Calculated properties

Within r²SCAN, a near-interface V_N–H defect in the Al2O3/GaN(0001) stack (depth 6.2 Å in the GaN, N-polar (000-1) face against Al2O3, interface 2) (remark: one site in one model; the passivant doesn't stay bonded at the defect; not checked against measurements) is found to have an EB for H relative to H_i 5.1 Å into GaN (EF at GaN VBM, EB > 0 bound) of 0.67 eV and an Eb (positive = bound) vs. H_i at 5.1 Å depth in GaN, EF = (EV + EC)/2 of GaN of 0.67 eV.